DFT results

1. clean Mo(110), reaction Mo(PhEt)2 → Mo(PhEt)* + PhEt* (Mo(PhEt)2 = bis(ethylbenzene)molybdenum) at a full inhibitor layer of pyridine (bound by pyridine → C5H4N* + ½ H2; 4.6 per nm²), less one molecule per cell,, 10 Pa gas pressure, 1.54 nm² cell: transition-state theory on optB88-vdW//r2SCAN+rVV10 (remark: not checked against measurements; from a constrained structure, not a true saddle; with estimated vibrations) common logarithm of the forward reaction rate coefficient (per second, from the adsorbed state) at 250 °C -37.2
2. SiOCH model surface of methylated a-SiO2 (2.8 Si-CH3/nm², 1.4 OH/nm²), reaction nPrCOOH → C4H7O2* + H* (by O-H scission, opening one of the surface's Si-O bonds; nPrCOOH = butanoic acid), 10 Pa gas pressure, 1.45 nm² cell: transition-state theory on HSE06-D3(BJ)//r2SCAN+rVV10 (remark: r2SCAN+rVV10 missed its lab check on sticking probabilities; one patch of a glass that a learned potential made; the slab may have a lower form; with estimated vibrations) common logarithm of the forward reaction rate coefficient (per second, from the adsorbed state) at 250 °C -3.6
3. amorphous Al2O3 with 7.2×10¹⁴ OH/cm², reaction Ru(tmm)(CO)3 → Ru(tmm)(CO)2* + CO (Ru(tmm)(CO)3 = tricarbonyl(trimethylenemethane)ruthenium) at a full inhibitor layer of butylphosphonic acid (bound by BuPO3H2 + OH* → PC4H10O3* + H2O; 5.4 per nm²), less one molecule per cell,, 10 Pa gas pressure, 1.11 nm² cell: transition-state theory on HSE06-D3(BJ)//r2SCAN+rVV10 (remark: not checked against measurements; a structure isn't fully relaxed; from a constrained structure, not a true saddle; one patch of a glass that a learned potential made; other bonds change too; the reference layer relaxed to a lower form; the slab has a lower form; with estimated vibrations) common logarithm of the forward reaction rate coefficient (per second, from the adsorbed state) at 250 °C -49.4
4. bare W(110), reaction Hf(MeCp)2Me(OMe) → Hf(MeCp)2(OMe)* + Me* (Hf(MeCp)2Me(OMe) = methoxo(methyl)bis(methylcyclopentadienyl)hafnium) at a full inhibitor layer of (dimethylamino)trimethylsilane (bound by SiMe3(NMe2) → SiC5H14N* + ½ H2; 2.0 per nm²), 1.48 nm² cell, gas at 10 Pa: transition-state theory on optB88-vdW//r2SCAN+rVV10 (remark: not checked against measurements; an unconfirmed saddle; the inhibitors move aside, over an unknown barrier; with estimated vibrations) common logarithm of the forward reaction rate coefficient (per second, from the adsorbed state) at 250 °C -6.0
5. clean Cu(111), reaction HfCp(OMe)3 → Hf(C5H5)(OMe)2* + OMe* (HfCp(OMe)3 = (cyclopentadienyl)trimethoxohafnium), 10 Pa gas pressure, 0.88 nm² cell: transition-state theory on rev-vdW-DF2//r2SCAN+rVV10 (remark: this method missed its lab check on sticking probabilities; crowded by its periodic images) common logarithm of the forward reaction rate coefficient (per second, from the adsorbed state) at 250 °C 6.1
6. H-terminated Si0.5Ge0.5(100)-(2×1) (one H per dimer atom), reaction AsH3 → AsH2* + H* (opening one of the surface's Si-Ge bonds), 10 Pa gas pressure, 1.22 nm² cell: transition-state theory on rev-vdW-DF2//r2SCAN+rVV10 (remark: this method missed its lab check on sticking probabilities; one random arrangement of the alloy) common logarithm of the forward reaction rate coefficient (per second, from the adsorbed state) at 250 °C -4.9
7. amorphous HfO2 with 6.7×10¹⁴ OH/cm², reaction SiPh(OMe)3 → SiPh(OMe)2* + OMe* (SiPh(OMe)3 = trimethoxy(phenyl)silane), 10 Pa gas pressure, 1.19 nm² cell: transition-state theory on HSE06-D3(BJ)//r2SCAN+rVV10 (remark: r2SCAN+rVV10 missed its lab check on sticking probabilities; a lower path may exist; a proton moves first, over the path's highest saddle; includes a surface proton's move; one patch of a glass that a learned potential made; other bonds change too) common logarithm of the forward reaction rate coefficient (per second, from the adsorbed state) at 250 °C 12.3
8. bare Ru(0001), reaction Hf(NEtMe)4 → Hf(NEtMe)3* + NEtMe* (Hf(NEtMe)4 = tetrakis(ethylmethylamido)hafnium) at a full inhibitor layer of ethanol (bound by EtOH → C2H5O* + ½ H2; 5.7 per nm²), 1.57 nm² cell, gas at 10 Pa: transition-state theory on optB88-vdW//r2SCAN+rVV10 (remark: not checked against measurements; an unconfirmed saddle; the inhibitors move aside, over an unknown barrier; with estimated vibrations) common logarithm of the forward reaction rate coefficient (per second, from the adsorbed state) at 250 °C -12.3
9. amorphous Si3N4 with 4.3 NH2 and 4.3 NH per 100 Å² of surface, reaction CoCp(CO)2 → CoC7H5O2* (in which the surface's Si-N bond parts; CoCp(CO)2 = dicarbonyl(cyclopentadienyl)cobalt), 10 Pa gas pressure, 1.16 nm² cell: transition-state theory on rev-vdW-DF2//r2SCAN+rVV10 (remark: this method missed its lab check on sticking probabilities; its edge-sharing tetrahedra may be unusually reactive; one patch of a glass that a learned potential made; the slab has a lower form; with estimated vibrations) common logarithm of the forward reaction rate coefficient (per second, from the adsorbed state) at 250 °C -2.8
10. Si(100)-(2×1), with one H on each dimer atom, reaction Si-H* + Mo(C6H6)2 → Si-Mo(C6H6)(C6H6·H)*, 1.18 nm² cell, gas at 10 Pa: transition-state theory on HSE06-D3(BJ)//r2SCAN+rVV10 (remark: r2SCAN+rVV10 missed its lab check on sticking probabilities; a lower path may exist; with estimated vibrations) common logarithm of the forward reaction rate coefficient (per second, from the adsorbed state) at 250 °C -7.2
11. amorphous MoO3 with 4.1 OH per nm² (a model of molybdenum's native oxide), reaction O-H* + MoCl5 → O-MoCl4* + HCl at a full inhibitor layer of ethanol (bound by EtOH + OH* → C2H5O* + H2O; 3.4 per nm²), 1.46 nm² cell, gas at 10 Pa: transition-state theory on optB88-vdW//r2SCAN+rVV10 (remark: not checked against measurements; from a constrained structure, not a true saddle; one patch of a glass that a learned potential made; the products lie above the transition state; with estimated vibrations) common logarithm of the forward reaction rate coefficient (per second, from the adsorbed state) at 400 °C 6.4
12. Cu2O(100) with 5.6×10¹⁴ cm⁻² bridging OH (copper native oxide model), reaction AcOH → OAc* + H* (by O-H scission; AcOH = acetic acid), 10 Pa gas pressure, 1.43 nm² cell: transition-state theory on optB88-vdW//r2SCAN+rVV10 (remark: r2SCAN+rVV10 missed its lab check on sticking probabilities; with estimated vibrations) common logarithm of the forward reaction rate coefficient (per second, from the adsorbed state) at 250 °C 8.1
13. bare TiN(100), reaction [C6H4N3]* + Ru(tmm)(CO)3 → [C6H4N3]Ru(tmm)(CO)2* + CO (Ru(tmm)(CO)3 = tricarbonyl(trimethylenemethane)ruthenium) at a full inhibitor layer of benzotriazole (bound by benzotriazole → C6H4N3* + ½ H2; 5.0 per nm²), less one molecule per cell,, 1.78 nm² cell, gas at 10 Pa: transition-state theory on rev-vdW-DF2//r2SCAN+rVV10 (remark: not checked against measurements; from a constrained structure, not a true saddle; with estimated vibrations) common logarithm of the forward reaction rate coefficient (per second, from the adsorbed state) at 250 °C -39.1
14. a-WO3 surface (4.1 OH nm⁻²) representing the native oxide of tungsten, reaction MoCl5 → MoCl4* + Cl* at a full inhibitor layer of butanethiol (bound by BuSH + OH* → C4H9S* + H2O; 4.1 per nm²), less one molecule per cell,, 10 Pa gas pressure, 1.46 nm² cell: transition-state theory on rev-vdW-DF2//r2SCAN+rVV10 (remark: not checked against measurements; from a constrained structure, not a true saddle; one patch of a glass that a learned potential made; with estimated vibrations) common logarithm of the forward reaction rate coefficient (per second, from the adsorbed state) at 400 °C 2.0
15. amorphous TiO2 with 4.1×10¹⁴ OH/cm², reaction O-H* + Hf(NMe2)4 → O-Hf(NMe2)3* + HNMe2 (Hf(NMe2)4 = tetrakis(dimethylamido)hafnium) at a full inhibitor layer of butylphosphonic acid (bound by BuPO3H2 + OH* → PC4H10O3* + H2O; 3.4 per nm²), less one molecule per cell,, 10 Pa gas pressure, 1.46 nm² cell: transition-state theory on rev-vdW-DF2//r2SCAN+rVV10 (remark: not checked against measurements; an unconfirmed saddle; one patch of a glass that a learned potential made; the reference layer relaxed to a lower form; with estimated vibrations) common logarithm of the forward reaction rate coefficient (per second, from the adsorbed state) at 250 °C 2.9